First-principles data

Calculations on F2Rb6STe [Fm-3m, #225] with B3PW91 yield a bulk modulus of 20 GPa.

With rVV10, we obtain for BrHIY [P-3m1, #164] a bulk modulus of 30 GPa.

Calculations on BaBiCa [P4/nmm, #129] with PET-OMat-S (machine-learned potential) yield a bulk modulus of 22 GPa.

With PBEsol, we obtain for CrAg8 [I4/mmm] a bulk modulus of 117 GPa.

Calculations on La3IrNi2Zn3 [P-62m] with PBEsol yield a bulk modulus of 85 GPa.

Calculations on SeTe4Zn5 [I-4m2, #119] with PBEsol yield a bulk modulus of 53 GPa.

With PET-OMAD-S (machine-learned potential), we obtain for LiNaTe [P4/nmm, #129] a bulk modulus of 24 GPa.

Calculations on Pd5Ag2Au [Cmmm] with PET-MAD-S 1.6 (machine-learned potential) yield a bulk modulus of 142 GPa.

Calculations on ZrSc2Pt3Zn3 [Amm2] with HSE06 yield a bulk modulus of 119 GPa.

Calculations on TaNbInC [P-6m2] with PBEsol yield a bulk modulus of 180 GPa.

With SevenNet-0 (machine-learned potential), we obtain for Al4SiSnTe2 [I-4, #82] a bulk modulus of 46 GPa.

With PBEsol, we obtain for Ge3Si3Ta2W [C2, #5] a bulk modulus of 190 GPa.